Calculated properties

Crystal & Symmetry & Theory & min. optical phonon freq. at Γ (DFT-r2SCAN, neg. if imag.) [1/cm] & Highest zone-centre mode frequency from r²SCAN, neglecting LO–TO splitting [1/cm] & Lowest r2SCAN vibrational frequency among modes that double the unit cell (negative for an imaginary mode) [1/cm] & Frequency of the most unstable phonon mode from r2SCAN (negative, or 0 if all modes are stable) [1/cm] & Upper limit of the r2SCAN phonon spectrum [1/cm] & ⟨ωph⟩ (r2SCAN) [1/cm] \\
\hline
monoclinic Sc2Ti2O7 & C2/m & r2SCAN, harmonic & 104 & 886 & 75 & 0 & 996 & 387 \\